Computed values

Crystal  Space group  Case  Functional  Remark  Result
MgO  -  Rh at the Mg position (RhMg)  r2SCAN with HSE06 band edges  a charge may not be stable; the carriers may be the host's own  highest stable charge 3 e
CoSi2  Fm-3m  fluorite-type structure, in tension along [210], other stresses relaxed  r2SCAN meta-GGA  past the first instability in r2SCAN  distance between the Si-Si neighbours that the load stretches most (at 27.5% tensile strain) 3.426 Å; distance between the Si-Si neighbours that the load stretches most (at 30% tensile strain) 3.485 Å; distance between the Si-Si neighbours that the load stretches most (at 32.5% tensile strain) 3.543 Å; distance between the Si-Si neighbours that the load stretches most (at 35% tensile strain) 3.600 Å; distance between the Si-Si neighbours that the load stretches most (at 37.5% tensile strain) 3.654 Å; distance between the Si-Si neighbours that the load stretches most (at 40% tensile strain) 3.708 Å
a-InGaZnO₄ obtained at a quenching rate of 270 K ps⁻¹  -  O atom (bonded to 1 In, 1 Ga and 1 Zn; 3.77 Å from the defect) at an O vacancy holding one H (charge -1; as H on metal; the missing O was bonded to 2 In and 1 Zn; nearest metals In at 1.9 Å, In at 2.0 Å, In at 2.6 Å, Ga at 3.2 Å and Ga at 3.3 Å)  HSE06 on r2SCAN geometries  such values missed their lab check; a learned potential made the glass; metals trap two of the electrons, and in HSE06 such forms are almost never as stable as charge +1; includes a lasting rearrangement of the glass  quadrupole coupling C_Q of ¹⁷O 5.13 MHz
2H-MoS₂  -  Cl-O pair (ClS–OS), 2H, expt. lattice, +1 charge state  r2SCAN meta-GGA  -  Bader charge of Mo (mean over 3 atoms 1.8 Å from the defect's centre) 1.40 e; Bader charge of S (mean over 6 atoms 3.4 Å from the defect's centre) -0.62 e; Bader charge of S (mean over 6 atoms 3.7 Å from the defect's centre) -0.60 e
(111)-oriented cubic IrAl surface  Pm3̄m, no. 221  outer planes as cut: Al/Ir/Al/Ir at depths of 0.0/0.9/1.7/2.6 Å  rev-vdW-DF2  not checked against measurements  work function 4.76 eV
a-InGaZnO (In:Ga:Zn = 2:1:3)  -  O atom (bonded to 1 In, 1 Ga and 2 Zn; 3.66 Å from the defect) at an O vacancy holding two H (charge 0; as two H on metals; the missing O was bonded to 1 In, 1 Ga and 2 Zn; nearest metals Ga at 1.9 Å, Zn at 2.1 Å, Zn at 2.1 Å, In at 2.4 Å and Zn at 3.3 Å)  r2SCAN meta-GGA  such values missed their lab check; a learned potential made the glass; the sign means little, as η is near 1  quadrupole coupling C_Q of ¹⁷O -2.12 MHz; field-gradient asymmetry η 0.96
N on O's site in a stack of monoclinic HfO2(010) between Mo(110) electrodes  -  9.7 Å from the electrode's outer plane at interface 1, in the monoclinic HfO2, at a site bonded to 3 Hf, 9.4×10¹³ per cm²  r2SCAN meta-GGA  one site in one model; not checked against measurements  formation energy at the electrode's Fermi level (against N2 molecules and O2 molecules) 3.55 eV
α-Al2O3  R-3c  vacancy of Al, charge +2, spin 3/2, about C1 symmetry  HSE06 hybrid DFT  a lower, rearranged state exists; the state is in doubt  net spin on all the Al atoms -0.05 electrons; net spin on all the O atoms 3.05 electrons
interstitial hydrogen in amorphous indium gallium oxide (In:Ga = 2:1)  -  H bound to a pair of In atoms at distances of 1.78 and 2.00 Å, q = -1, no O closer to H than the one at 2.22 Å  r2SCAN meta-GGA  a learned potential made the glass; this method's wavenumbers just missed their lab check  highest harmonic wavenumber of H 1627 cm-1; Bader charge of H -0.41 e
aqueous equilibrium [Sc(H2O)7]³⁺ + Cl⁻ ⇌ [ScCl(H2O)7]²⁺  -  -  ωB97M-V/SMD//B3LYP-D4 with 12 explicit outer waters plus a DLPNO-CCSD(T) correction found without them  the same calculation in ωB97M-V/SMD missed its lab check; the method's mean absolute error on like measurements is 2.3 log units  log10 of the binding constant at 25 °C -3.2
diamond cubic Si  Fd-3m  B on Si's site next to interstitial Fe, charge +1, spin 2, about Cs symmetry, nucleus: Fe with 1 B at 2.17 Å and 9 Si at 2.44 to 2.87 Å, part of the defect and with the most spin  DD-PBE0 on HSE06 geometries  -  net spin on the atom (in its Voronoi cell) 2.649 electrons
C11b MoSi2(110) / C11b WSi2(110) junction  -  stack given from the bottom up, maximum strain 0.2%, parallel close-packed rows  RPBE  the same calculation in r2SCAN missed its lab check; an idealized interface  work of adhesion (between the lower MoSi2 and the upper WSi2) 4.12 J/m²
bare RuAl(110) surface  -  surface Ru atom (bonded to H, 6 Al and 4 Ru; 0.1 Å above the adsorbate-free surface's top heavy atom; one of 2 alike) beside intact adsorbed GaEt3, coverage 1.00 × 10¹⁴ cm⁻²  r2SCAN on r2SCAN+rVV10 geometries  partly dissociated, with a bond stretched by over 18%; at best metastable, as a reacted form is lower  Bader charge of Ru (ground state) -1.70 e; Bader charge of Ru (with the core hole, counting its charge) -1.53 e; range of the initial-state Ru 3d5/2 shifts over the like atoms (highest less lowest) 0.07 eV
a-TiO₂ with a surface OH coverage of 4.1 per nm²  -  reaction [C4H10O3P]H* + HfCl4 → [C4H10O3P]HfCl3* + HCl at a full inhibitor layer of butylphosphonic acid (bound by BuPO3H2 + OH* → PC4H10O3* + H2O; 3.4 per nm²), surface cell area 1.46 nm²  HSE06-D3(BJ)//r2SCAN+rVV10  not checked against measurements; an unconfirmed saddle; one patch of a glass that a learned potential made  transition-state energy (relative to the separated reactants) -0.77 eV; activation barrier (from the adsorbed state) 0.90 eV
tetragonal Sc₂Ir₅SiB₂  P4/mbm, no. 127  DFT-r2SCAN optimised crystal structure  r2SCAN + spin-orbit coupling + Boltzmann transport with a constant relaxation time  the same calculation in r2SCAN missed its lab check on Hall coefficients for a constant mean free path; so anisotropic that a polycrystal's value can lie far from the mean  ordinary weak-field Hall coefficient at 295 K (negative if electron-like) (field along a) -2.40 ×10⁻¹⁰ m³/C; ordinary weak-field Hall coefficient at 295 K (negative if electron-like) (field along c) -33.3 ×10⁻¹⁰ m³/C; ordinary weak-field Hall coefficient at 295 K (negative if electron-like) (averaged over directions) -12.7 ×10⁻¹⁰ m³/C
clean W(110)  -  reaction MoF6 → MoF5* + F* at a full inhibitor layer of aniline (bound by aniline → C6H6N* + ½ H2; 2.0 per nm²), 1.48 nm² slab cell, gas phase at 10 Pa  transition-state theory on optB88-vdW//r2SCAN+rVV10  not checked against measurements; an unconfirmed saddle; with estimated vibrations  Arrhenius activation energy of the reaction from the adsorbed state (400 °C) 0.37 eV; log10 of the rate constant of the reaction from the adsorbed state in s⁻¹ (400 °C) 10.5; log10 of the reaction probability per collision (400 °C) 0.0
breakup of free AlCl(OH₂)⁻ (a cluster of weakly interacting fragments) into the AlCl⁻ anion and neutral H₂O  -  -  ωB97M-V//ωB97X-D3(BJ)  not checked against measurements  dissociation energy at 0 K 0.37 eV
gas-phase reaction LaCp3(OH2) → LaCp3 + H2O  -  -  a collision-limit estimate on PBE0-D3(BJ)  not checked against measurements  log10 of an upper bound on the high-pressure rate constant in s⁻¹ (200 °C) 10.4; log10 of an upper bound on the high-pressure rate constant in s⁻¹ (300 °C) 11.3; log10 of an upper bound on the high-pressure rate constant in s⁻¹ (400 °C) 12.0
a-InGaZnO (In:Ga:Zn = 1:3:6)  -  Zn atom (bonded to 4 O; 3.87 Å from the defect) at interstitial H (charge -1; as H on metal; nearest metals Zn at 1.6 Å, Zn at 1.7 Å, Ga at 2.3 Å, Zn at 2.9 Å and Zn at 3.0 Å)  HSE06 on r2SCAN geometries  such values missed their lab check; a learned potential made the glass; usually not the lowest form at this charge  quadrupole coupling C_Q of ⁶⁷Zn 19.5 MHz
diffusion of the interstitial H along the coincidence interface of Al3Sc(111) with Ti-terminated TiN(111)  -  near-coincidence 1:4 cell, rotated through 0°, TiN layer under -3.4% and -3.4% in-plane strain  r2SCAN meta-GGA  this method missed its lab check; an idealized interface  migration barrier (along [10-1]) 1.22 eV; migration barrier (along [-12-1]) 1.22 eV; migration barrier in the easiest direction minus the bulk's 1.06 eV; migration barrier in the easiest direction minus the bulk's, plus the segregation energy -0.36 eV
an adlayer of CN on Mo/N-terminated β-Mo2N(001)  -  1.08 nm² cell  rev-vdW-DF2  -  work function (0.9 per nm²) 4.45 eV; mean Bader charge per adsorbate (0.9 per nm²) -1.25 e; work function (1.9 per nm²) 4.71 eV; mean Bader charge per adsorbate (1.9 per nm²) -1.25 e; work function (3.7 per nm²) 5.38 eV; mean Bader charge per adsorbate (3.7 per nm²) -1.20 e
gaseous RhOI2  -  name: diiodooxorhodium  binary-encounter-Bethe (BEB) theory on Hartree-Fock orbitals with an ωB97M-V threshold  not checked against measurements; Hartree-Fock's electronic state may differ from DFT's  peak total electron-impact ionization cross section 15.1 Å²; electron energy at the peak of the ionization cross section 64 eV
the gas-phase reaction SnH3Br → SnH3 + Br  -  -  a collision-limit estimate on ωB97M-V//PBE0-D3(BJ)  not checked against measurements  log10 of an upper bound on the high-pressure rate constant in s⁻¹ (200 °C) -19.5; log10 of an upper bound on the high-pressure rate constant in s⁻¹ (300 °C) -13.2; log10 of an upper bound on the high-pressure rate constant in s⁻¹ (400 °C) -8.9
tetragonal (P42/nmc) HfO2 with Al on 3.12% of the cation sites and V on 3.12% of the cation sites  -  stress-free, one quasi-random Hf30AlVO64 cell  r2SCAN+rVV10  not checked against measurements; the tetragonal cell is distorted, and is tetragonal only on average  Hill bulk modulus 210 GPa; Hill shear modulus 37 GPa